amorphous SiO2 slab bearing 4.1 OH per square nanometer of surface, band of the C-H stretch of CH2 bonded to C and N (the 2nd highest in wavenumber of 3 such; one mode per cell) at the reacting site after the step O-H* + SiMe3(NC4H8) → O-SiMe2(NC4H8)* + CH4, in-plane cell area of 1.5 nm² / rev-vdW-DF2 (remark: such values missed their lab check in r2SCAN+rVV10; one small patch, and a learned potential made the glass; the product may have lower forms) / ω_harm: 2937 1/cm